copper (Cu) (space group Fm$\bar{3}$m), Al_Cu-O_i pair, supercell of 108 sites, pair distance 4.05 Å, 1 shared host neighbour, O with 6 neighbouring Cu | r²SCAN | change in the relaxation volume on pairing: -0.3 Å³ | largest displacement of a host atom: 0.19 Å | Bader charge of Al: 1.79 e | shortest Al-Cu distance: 2.45 Å | displacement of Al off the lattice site: 0.04 Å | Bader charge of O: -1.14 e